We ran DFT (LDA) on CuNi3SbSn2 (Cm) and found that its N(E) within ~0.2 eV of E_F is 0.436 states/eV per atom. When a neutral Zn-on-Hf antisite (next to 3 Hf, 1 Sc and 12 Zn) in Hf3ScZn8 (P3m1) (supercell size: 36 atoms) is calculated with DFT-HSE06, the N(E) within ~0.4 eV of E_F is 0.588 states/eV per atom. We ran GAM on Al2As2Ga2PSb (Pm) (remark: doubtful) and found that its m_e* is 0.16 m_0. When Pd2SnSe3 (P-3m1) is calculated with DFT-r2SCAN, the heat of formation is -0.38 eV per atom.